Calculated properties

Calculations on Cs2RbTcO4 in I-42m with GGA-PBEsol yield an electron effective mass of 1.35 m_e.
With r²SCAN+D3(BJ), we obtain for a nanosheet of Mo4S5Se2Te in Pm (1 layer) an electron effective mass of 0.51 m_e.
Calculations on YTaIr2Sb2 in Pmn21 with GGA-PBEsol yield an electron effective mass of 0.69 m_e.
With GGA-PBEsol, we obtain for MgCd4SeTe4 in Cm an electron effective mass of 0.08 m_e.